Calculated properties

Formula & Space group & Case & Theory & Calculated minimum direct energy gap [eV] & measured \\
\hline
MgZnSi2As4 & I-4 & - & HSE06@PBE & 1.801 & - \\
N2W & P6_3/mmc, hexagonal & uniaxially strained by +1.2% along [0001] & PBE0@PBE & 2.963 & - \\
BH8NaO7 & P-1, triclinic & under biaxial strain of -2% in the (001) plane & vdW-DF-C09 & 3.946 & - \\
Nb2O5 & Cmmm, orthorhombic & uniaxially strained by -0.8% along [100] & PW91 & 2.058 & unstrained Nb2O5 (orthorhombic, Pbam): band gap 3.5 eV \\
GeMg4Si & R-3m, rhombohedral & - & PBE0@PBE & 1.972 & - \\
O6Pb2SnTi & Fm-3m, cubic & under 4.5 GPa & HSE06 hybrid DFT & 4.288 & - \\
ZrGeSi2O8 & I-4 & +1.5% biaxial strain in the (001) plane & DFT (PBEsol) & 2.124 & - \\
Ga3InTe4 & P3m1, trigonal & - & revTPSS & 0.596 & - \\